Simulation summary

compound; symmetry; case; theory; remark; result
4H-SiC; P63mc; C on Si's site next to interstitial C, 4H polytype, charge +2, Cs symmetry, local vibrational mode: the 2nd highest of 5; r2SCAN; -; "fraction of the mode's kinetic energy on the other of the two defect C atoms 0.56; proportion of the vibrational mode's kinetic energy localised on the carbon neighbour with the greater share among the 2 at 1.46 Å from the defect's carbon 0.20; kinetic energy distribution (KED) fraction of the mode for C at 1.46 Å from the defect C (lower-share atom of 2) 0.20; angle between the c axis and the displacement of the other of the two C atoms in the defect 90 deg"
monoclinic ZrHfO4; Pc; H–Sr defect pair (H_i–Sr_Hf), polar orthorhombic phase, Hf and Zr in alternate (001) planes, charge -3, C1 symmetry, local vibrational mode: the 3rd highest of 3; r2SCAN; -; "mode kinetic energy fraction on the defect H 0.93; squared amplitude of the normalised mass-weighted eigenvector on one O atom at a distance of 2.21 Å from the defect H 0.02; squared amplitude of the normalised mass-weighted eigenvector on one O atom at a distance of 2.28 Å from the defect H 0.02"
monoclinic HfO2; -; P atom occupying a Hf lattice site, charge +1, C1 symmetry, local vibrational mode: the highest of 4; r2SCAN; -; "mode kinetic energy fraction on the defect P 0.38; proportion of the vibrational mode's kinetic energy carried by an O neighbour 1.56 Å away from the P of the defect (greater share of 2 such neighbours) 0.32; squared amplitude of the normalised mass-weighted eigenvector on one O atom at a distance of 1.53 Å from the defect P 0.18; squared amplitude of the normalised mass-weighted eigenvector on one O atom at a distance of 1.59 Å from the defect P 0.07; mode kinetic energy fraction on O at 1.56 Å from the defect P atom (lower value of 2 such neighbors) 0.02"
α-GaN; -; H–As defect pair (H_i–As_N), charge -1, Cs symmetry, local vibrational mode: the highest of 3, mainly a stretch of Ga-H; r2SCAN; -; "mode kinetic energy fraction on the defect H 0.98; polar angle θ of the displacement relative to c (defect H) 71 deg"
β-Si3N4; -; C–C defect pair (C_Si–C_N), charge +2, C1 but nearly Cs symmetry, local vibrational mode: the 3rd highest of 3, shared by the defect's C and C, in a phonon gap; r2SCAN; may lie within the host's longitudinal optical band; "fractional contribution to the mode's kinetic energy from the defect carbon atom whose nearest nitrogen neighbour is closer 0.54; fractional contribution to the mode's kinetic energy from the defect carbon atom whose nearest nitrogen neighbour is further away 0.14; squared amplitude of the normalised mass-weighted eigenvector on one N atom at a distance of 1.45 Å from the defect C 0.07; proportion of the vibrational mode's kinetic energy carried by an N neighbour 1.37 Å away from the C of the defect (greater share of 2 such neighbours) 0.07; mode kinetic energy fraction on N at 1.37 Å from the defect C atom (lower value of 2 such neighbors) 0.06; angle of the mode eigenvector to the c axis at the defect carbon atom lying closer to its nearest nitrogen neighbour 90 deg"
wurtzite AlN; P63mc; interstitial C atom, charge 0, Cs symmetry, local vibrational mode: the only one, mainly a stretch of N-C; r2SCAN; the ground state's spin is unsure; "squared amplitude of the normalised mass-weighted eigenvector on one N atom at a distance of 1.31 Å from the defect C 0.51; mode kinetic energy fraction on the defect C 0.49; polar angle θ of the displacement relative to c (defect C) 38 deg"
quartz (SiO2); P3221; H–P defect pair (H_i–P_Si), charge 0, C1 symmetry, local vibrational mode: the 4th highest of 6, in a phonon gap; r2SCAN; -; "fraction of the mode's kinetic energy on a nearby Si atom (smaller contribution of 2 such atoms) 0.05; mode kinetic energy fraction on the defect H 0.04"
diamond cubic Si; Fd-3m; H–vacancy defect pair (H_i–V_Si), charge -1, C3v symmetry, local vibrational mode: the 2nd highest of 2, a bend or wag of H across its bond to Si, 2-fold degenerate; r2SCAN; the ground state's spin is unsure; "mode kinetic energy fraction on the defect H 0.74; kinetic energy fraction of the mode localized on a Si neighbor at 1.48 Å from the defect H 0.10; normalised kinetic energy distribution (KED) weight of the Si atom contributing more to the mode out of 2 nearby 0.04; fraction of the mode's kinetic energy on a nearby Si atom (smaller contribution of 2 such atoms) 0.04"